DFT results

According to rVV10, an isolated sheet of NiSe2 in P-3m1, No. 164 (3 layers thick) has an electron work function of 5.26 eV.
According to vdW-DF3-opt2, the (11-20) surface of SrMgGa4 in P-6m2 (6.6 Å film) has a mean density of states in a window of roughly ±0.2 eV centred on EF of 0.496 states/eV per atom.
At the DFT (PBEsol) level, Zn_Si in Zr6FeSi2 in P31m, No. 157 (1 of 6 replaced) shows a mean density of states in a window of roughly ±0.4 eV centred on EF of 1.058 states/eV per atom.
At the HSE12s level, NbW4S10 in Cm, No. 8 shows a theoretical Eg of 0.00 eV.
At the DFT-LDA level, Ti4SnBiN2(11-20) surface in P-6m2, No. 187 (8.0 Å thick film) shows an electron work function of 4.04 eV.
According to PET-OMat-S (machine-learned potential), NbMo4(100) surface in I4/m, No. 87 (10.6 Å thick film) has a surface energy γ of 2.97 J/m^2.
According to HSE06 hybrid DFT, FeTeO3F(001) surface in P21/c, No. 14 (18.5 Å thick film) (remark: not the ground state) has a theoretical Eg of 2.62 eV.
At the DFT (PBEsol) level, neutral V_Ge in Ti5Ge3O in P63/mcm, No. 193 (36-atom supercell) (remark: doubtful: the average over energy may be far from the value at the Fermi level itself, and can even change the other way) shows a mean density of states in a window of roughly ±0.4 eV centred on EF of 0.646 states/eV per atom.
At the HSE12s level, Cd2HgTe3(010) surface in Cmc21, No. 36 (11.9 Å thick film) shows an E_vac − E_CBM of 3.97 eV.
According to HSE06 hybrid DFT, Br_Te in Ag2GeSeTe2 in Cm, No. 8 (1 of 12 replaced) has a theoretical maximum gap around the Fermi energy of 0.306 eV and a theoretical gap between the highest occupied and lowest unoccupied levels of 0.000 eV.
According to PET-OMAD-S (machine-learned potential), CsLuTe2(11-20) surface in R-3m, No. 166 (8.8 Å thick film) has a surface energy γ of 0.28 J/m^2.
According to DFT (PBEsol), CrNiP in P-62m has an a of 5.692 angstrom and a unit cell dimension c of 3.495 angstrom.
According to HLE17, an isolated sheet of PtV2Te6 in C2/m, No. 12 (2 layers thick) has a net magnetization of 0.43 μ_B/atom.
According to r2SCAN meta-GGA, BaPd2Ge(10-10) surface in R-3m, No. 166 (12.6 Å thick film) has a mean density of states in a window of roughly ±0.2 eV centred on EF of 0.522 states/eV per atom.
According to DFT (PBEsol), neutral Ti_Al in TiAl2 in I4/mmm, No. 139 (supercell of 27 atoms, under titanium-rich conditions) has an energy of formation of -0.84 eV.
According to r2SCAN meta-GGA, neutral N_i in ScTiP in P4/nmm, No. 129 (48-atom supercell) has a maximum atomic displacement in the host lattice of 0.219 angstrom.